First-principles data

[r²SCAN] Y5As4P in I4/m: imaginary part of the interband dielectric function at 3 eV = 9.4, imaginary part of the interband dielectric function at 5 eV = 9.2